DFT results

Compound	Space group	Functional	Remark	Piezo constant e34 [C/m²]	Piezo constant e36 [C/m²]
MgZn3W4O16	P2, No. 3	DFT (r2SCAN)	signs depend on the cell's orientation	-0.19	-0.04